First-principles data

According to transition-state theory on rev-vdW-DF2//r2SCAN+rVV10, the reaction O-SiH2Me* + H2O → O-SiHMe(OH)* + H2 (co-reactant's ligand exchange; following O-H* + SiH3Me → O-SiH2Me* + H2; the grafted Si is bonded to one O of the surface) on OH-terminated amorphous SiO<sub>2</sub> (4.1 OH nm⁻²) (periodic cell with a 1.45 nm² cross section) (remark: r2SCAN+rVV10 missed its lab check on barriers; one patch of a glass that a learned potential made) has a log10 of the rate constant of crossing the barrier in s⁻¹ (from the adsorbed state, 300 °C) of 1.0 and a log10 of the rate constant of crossing the barrier in s⁻¹ (from the adsorbed state, 400 °C) of 2.4.